Simulation summary

Compound  Space group  Theory  Result
Ga16SbAs11P4  I-42m  r2SCANh  theoretical electronic band gap Eg with SOC included 1.53 eV; D_calc 5.09 g/cc; E_compound − E_competing phases 16 meV atom⁻¹
Sc18Mo2PoO36  P-3  r2SCANh  theoretical electronic band gap Eg with SOC included 3.40 eV; D_calc 4.58 g/cc; E_compound − E_competing phases 13 meV atom⁻¹
BaMg40Zn7N32  Imm2  r2SCANh  theoretical electronic band gap Eg with SOC included 1.58 eV; D_calc 3.37 g/cc; E_compound − E_competing phases 156 meV atom⁻¹
ordered Y2TiSn0.75Ge0.25O7  P2/m  r2SCANh  theoretical electronic band gap Eg with SOC included 4.32 eV; D_calc 5.63 g/cc; E_compound − E_competing phases 8 meV atom⁻¹
Y16Zr15GeO56  R-3m  HSE06  theoretical electronic band gap Eg with SOC included 4.40 eV
BiAl53N54  R3  HSE06  theoretical electronic band gap Eg with SOC included 2.65 eV
Ag16BiGa7B8S32  I-4  HSE06  theoretical electronic band gap Eg with SOC included 1.80 eV; D_calc 4.76 g/cc; E_compound − E_competing phases 47 meV atom⁻¹
Ca7CoZr12O32  Cm  HSE06  theoretical electronic band gap Eg with SOC included 4.93 eV
Ca7ZnSn16O40  Fmm2  HSE06  theoretical electronic band gap Eg with SOC included 3.25 eV; D_calc 5.33 g/cc; E_compound − E_competing phases 81 meV atom⁻¹
Y15ScZr16O56  R-3m  HSE06  theoretical electronic band gap Eg with SOC included 4.35 eV
KAg7Ta4Nb4O24  I4mm  HSE06  theoretical electronic band gap Eg with SOC included 2.87 eV; D_calc 7.56 g/cc; E_compound − E_competing phases 39 meV atom⁻¹
Bi8In3Nb4AsO28  P2/m  HSE06  theoretical electronic band gap Eg with SOC included 1.53 eV; D_calc 7.94 g/cc; E_compound − E_competing phases 100 meV atom⁻¹
Al32SbN31  P-43m  HSE06  theoretical electronic band gap Eg with SOC included 2.09 eV
In3GaAl8Sb12  P1  HSEsol  theoretical electronic band gap Eg with SOC included 1.29 eV; D_calc 4.85 g/cc; E_compound − E_competing phases 4 meV atom⁻¹
Sr20BiAu7O32  I-42m  r2SCANh  theoretical electronic band gap Eg with SOC included 1.12 eV; D_calc 7.02 g/cc; E_compound − E_competing phases 41 meV atom⁻¹
Ba4SrSn11O16  Pm  r2SCANh  theoretical electronic band gap Eg with SOC included 2.80 eV; D_calc 5.83 g/cc; E_compound − E_competing phases 96 meV atom⁻¹
BiZn16Al15O16N16  Cm  r2SCANh  theoretical electronic band gap Eg with SOC included 2.88 eV; D_calc 4.96 g/cc; E_compound − E_competing phases 51 meV atom⁻¹
ordered Cd0.875Zn0.125Te  F-43m  HSE06  theoretical electronic band gap Eg with SOC included 1.31 eV
Sc24Al40O95Te  P1  HSE06  theoretical electronic band gap Eg with SOC included 3.59 eV
ordered Al2CSe0.125S0.875  I-4  r2SCANh  theoretical electronic band gap Eg with SOC included 2.51 eV; D_calc 2.82 g/cc; E_compound − E_competing phases 3 meV atom⁻¹
Be15SnSe8S8  Fmm2  r2SCANh  theoretical electronic band gap Eg with SOC included 1.36 eV; D_calc 3.57 g/cc; E_compound − E_competing phases 110 meV atom⁻¹
Ba6Mo3O12(SO6)  R3  HSE06  theoretical electronic band gap Eg with SOC included 4.13 eV; D_calc 5.81 g/cc; E_compound − E_competing phases 142 meV atom⁻¹
Ba7MgTa32O88  P312  HSE06  theoretical electronic band gap Eg with SOC included 4.83 eV
Hf7Sn8SiO32  Fmmm  r2SCANh  theoretical electronic band gap Eg with SOC included 3.97 eV; D_calc 7.94 g/cc; E_compound − E_competing phases 70 meV atom⁻¹